DFT results

Pt5Cu4 (I4/mmm)
functional: MACE-MPA-0 (machine-learned potential)
remark: without LO-TO splitting
highest optical phonon frequency at Γ: 183 cm⁻¹

Li2TeI6, sheet
functional: r²SCAN
calculated widest band gap in the vicinity of the Fermi level: 2.396 eV
calculated energy gap between occupied and unoccupied states: 2.396 eV

MgPtAs (F$\bar{4}$3m), neutral magnesium-on-platinum antisite (MgPt), supercell size: 48 atoms
functional: r²SCAN
mean radial displacement of the defect's first coordination shell (positive outward): 0.152 Å
largest displacement of a host atom: 0.247 Å

ordered Mg$_{1.5}$Cd$_{0.5}$SnO$_{3}$ (Pm), neutral interstitial magnesium ($\mathrm{Mg_{i}}$), 24-atom supercell, referenced to the pure elements
functional: LDA
remark: doubtful: it includes the strain energy of another functional's geometry
defect formation enthalpy ΔH$_{f}$: -1.27 eV

LaAuO (R$\bar{3}$m), (11$\bar{2}$0) facet, t$_{film}$ = 4.1 Å
functional: r2SCAN+D3(BJ)-ATM
γ$_{surf}$: 0.86 J/m2

SrSbAsO$_{6}$ (P312), neutral interstitial hydrogen atom ($\mathrm{H_{i}}$), supercell size: 27 atoms
functional: mTASK
net μ$_{spin}$ per cell: 1 μB
largest single-site spin moment (m$_{max}$): 0.313 μB

In$_{3}$Se$_{4}$ (R$\bar{3}$m), zirconium at the indium position (ZrIn) (3-fold site), sublattice concentration 1/12
functional: v2-sregTM
density of states N(E) averaged over approximately E$_{F}$ ± 0.4 eV: 0.266 states/eV per atom

Y$_{2}$Pd$_{2}$Al (P4/mbm)
functional: r²SCAN
heat of formation: -0.86 eV/atom

Ca$_{2}$BiS (R$\bar{3}$m)
functional: LDA
remark: doubtful: it includes the strain energy of another functional's geometry
heat of formation: -1.55 eV/atom

Sb2STe2 (Pm), sheet, 1 layer
functional: LDA
remark: doubtful: it includes the strain energy of another functional's geometry
heat of formation: -0.11 eV/atom

LaYAl$_{2}$ (P4/mmm), (110) facet, t$_{film}$ = 5.2 Å
functional: HSE06
WF: 2.91 eV

CsAuSe$_{2}$S (C2/c), (001) facet, t$_{film}$ = 7.0 Å
functional: MS0
remark: doubtful: it includes the strain energy of another functional's geometry
γ$_{surf}$: 0.08 J/m2

PtPd$_{3}$Ag$_{2}$ (P2$_{1}$/m)
functional: EAM (force field)
bulk modulus: 172 GPa

Ti$_{5}$Ir$_{6}$Zn (C2/m), neutral zinc-on-titanium antisite (ZnTi) (site 3 of 3), 24-atom supercell, referenced to the pure elements
functional: HSE06
remark: doubtful: it includes the strain energy of another functional's geometry
defect formation enthalpy ΔH$_{f}$: 0.08 eV

Mg$_{4}$MnSTe$_{4}$ (I$\bar{4}$), (100) facet, t$_{film}$ = 4.9 Å
functional: PBEsol+DMFT
largest long-lived d-shell local moment in the paramagnetic state: 4.788 μB
instantaneous d-shell moment (maximum over sites): 4.811 μB

LaPtInGa$_{2}$ (P4/nmm), (100) facet, t$_{film}$ = 6.6 Å
functional: HISS+SOC
WF: 4.08 eV

Sc$_{6}$CuTe$_{2}$ (P$\bar{6}$2m), neutral copper-on-tellurium antisite (CuTe), 27-atom supercell, referenced to the pure elements
functional: SCAN
remark: doubtful: it includes the strain energy of another functional's geometry
defect formation enthalpy ΔH$_{f}$: 2.93 eV

RbNbAsO$_{5}$Cl (P4/nmm), (100) facet, t$_{film}$ = 13.4 Å
functional: HSE03
calculated band gap E$_{g}$: 4.56 eV

HfZr$_{4}$N (P$\bar{1}$)
functional: r²SCAN
volume: 19.9 Å³ per atom

CaNi2SiAs (I4mm), (100) surface, 4.0 Å film
functional: r²SCAN
mean distance to the closest neighbouring atom: 2.346 Å
height difference between the highest and lowest nuclei in the film: 2.606 Å
shortest nearest-neighbor distance: 2.227 Å

CaYRh4Ge4 (Cmmm), Ir substituting for Rh, 1 in 12
functional: r²SCAN
unit-cell edge length a: 5.840 Å
b-axis lattice constant: 5.841 Å
unit-cell edge length c: 10.33 Å
doped-site bond distance d$_{avg}$, averaged over the 4 nearest neighbours: 2.447 Å
volumetric strain based on volume per atom: 0.053 %

Hf$_{5}$N$_{4}$ (I4/m)
functional: r²SCAN
heat of formation: -1.70 eV/atom

RbCdGeAs$_{2}$ (P$\bar{1}$)
functional: HISS
calculated E$_{g}$^dir: 1.663 eV

CdInAlSe$_{4}$ (I$\bar{4}$), phosphorus at the selenium position (PSe), sublattice concentration 1/20
functional: r2SCAN+D3(BJ)
net μ$_{spin}$ per cell: 1 μB
largest single-site spin moment (m$_{max}$): 0.475 μB

ScAuSnS$_{2}$Se (Cmcm), (010) facet, t$_{film}$ = 14.0 Å
functional: PBEsol
electron affinity χ: 4.06 eV

InSb$_{3}$S$_{6}$ (Cmc2$_{1}$), free-standing 2D crystal, 2L
functional: r2SCAN+D3(BJ)
electron band mass: 0.33 m0

Hf$_{3}$P (Cmcm)
functional: WC
remark: doubtful: it includes the strain energy of another functional's geometry
heat of formation: -0.83 eV/atom

CaTiNbIr$_{2}$ (I$\bar{4}$m2), scandium at the calcium position (ScCa), sublattice concentration 1/5
functional: r²SCAN
unit-cell edge length a: 4.350 Å
unit-cell edge length c: 10.49 Å
doped-site bond distance d$_{avg}$, averaged over the 16 nearest neighbours: 3.349 Å
volumetric strain based on volume per atom: -0.904 %

ordered InTe$_{0.5}$Se$_{0.5}$ (R$\bar{3}$m), sulfur at the selenium position (SSe), sublattice concentration 1/7
functional: PBEsol
density of states N(E) averaged over approximately E$_{F}$ ± 0.4 eV: 0.466 states/eV per atom

ordered Mg$_{0.5}$Zn$_{0.5}$S$_{0.5}$Se$_{0.5}$ (Cm)
functional: HSE06
calculated band gap E$_{g}$: 3.13 eV

TiMn2Ga3, (100) film, about 8 Å thick ({110} on the underlying tetragonal axes)
functional: PBEsol
remark: doubtful
density of states N(E) averaged over approximately E$_{F}$ ± 0.2 eV: 0.694 states/eV per atom
spin polarization near E$_{F}$: -9.48 %
largest single-site spin moment (m$_{max}$): 3.001 μB

UAsS (P4/nmm), (100) surface, 5.7 Å film
functional: LDA
remark: doubtful: it includes the strain energy of another functional's geometry
γ$_{surf}$: 1.50 J/m2